Computed values

crystal & case & theory & remark & result \\
\hline
3C-SiC (F-43m) containing 1.8×10²¹ cm⁻³ of substitutional P_C (3.7% of the C sublattice) & periodic neutral impurities, r2SCAN lattice of the undoped host, spin-orbit coupling neglected & TASK on r2SCAN geometries & not checked against measurements & E$_{F}$ relative to the CB edge (undoped host, equal number of excess electrons, jellium countercharge) 0.766 eV \\
AbA-BcB-AbA-BcB-AbA-BcB-stacked 6-layer WSe$_{2}$ & site letters run upward through the stack, cations lowercase and anions uppercase & LDA & not checked against measurements & calculated energy band gap 0.96 eV \\